Computed values

rutile germanium(IV) oxide, Cu-for-Ge substitution (Cu_Ge), charge -2, spin 1/2, about C2h symmetry, nucleus: Ge with 6 O at 1.83 to 1.96 Å, 3.38 Å from the atom with the most spin, mean of 2 alike; PBEsol on HSE06 geometries (remark: the sign means little, as η is near 1); e²qQ/h of ⁷³Ge -8.57 MHz